Simulation summary

Calculations on the 4-cation-layer unsupported (101) slab of anatase TiO2 (space group I41/amd) (uncapped, biaxial strain: -2%) with LDA on r²SCAN+rVV10 geometries (remark: not checked against measurements; these methods wrongly put other TiO2 phases below rutile) yield an energy relative to the bulk rutile (P42/mnm) phase without strain of 190.1 meV per cation and an energy of the equally strained crystal that it was cut from relative to the bulk rutile (P42/mnm) phase without strain of -30.9 meV per cation.